First-principles data

With vdW-DF2, we obtain for La<sub>2</sub>NP in R-3m, no. 166 (-1.5% biaxial strain parallel to (0001)) an average volume per atom of 24.0 Å3/atom.